Simulation summary

HSE06 (partly with r²SCAN force constants) + T-matrix and Boltzmann transport run on zinc-blende GaAs, Cl_i defect, charge +1, no free-carrier scattering, 1e20 defects/cm³ (remark: the same calculation in r2SCAN missed its lab check on dopants that give free carriers; the defect's scattering is probably a little low; from a small supercell, whose images affect the defect strongly; rough, as an atom is too loosely held to be harmonic) finished: mean phonon-defect scattering rate from the force-constant change alone (0.5 THz) = 0.022 ns⁻¹, mean phonon-defect scattering rate from the force-constant change alone (1 THz) = 0.59 ns⁻¹, mean phonon-defect scattering rate from the force-constant change alone (1.5 THz) = 20 ns⁻¹, mean phonon-defect scattering rate from the force-constant change alone (2 THz) = 65 ns⁻¹, mean phonon-defect scattering rate from the force-constant change alone (3 THz) = 51 ns⁻¹, mean phonon-defect scattering rate from the force-constant change alone (4 THz) = 13 ns⁻¹
ωB97M-V//ωB97X-D3(BJ) run on gaseous PCl(NiPr2), name: chloro(diisopropylamido)phosphorus (remark: not checked against measurements) finished: adiabatic ionization energy = 6.29 eV